With DFT (PBEsol), we obtain for the (001) surface of MnGaGe (I4/mmm) (23.0 Å film) a mean distance to the nearest neighbour of 2.520 Å, a distance between the film's outermost nuclei of 21.07 Å and a shortest distance between two atoms of 2.476 Å.
With HSE06 hybrid DFT, we obtain for the (0 1 0) surface of ZrPdSn (Pnma, orthorhombic) (6.8 Å thin film) a density of states within about 0.2 eV of the Fermi level of 0.677 states/eV per atom.
Calculations on Ag2SnSiTe4 (Fmm2, orthorhombic) with DFT-LDA yield a calculated gap between filled and empty levels of 0.114 eV.
With r2SCAN meta-GGA, we obtain for a neutral Hf vacancy in half-Heusler HfRuSb (24-atom supercell, elemental reference states) a formation energy of 2.76 eV.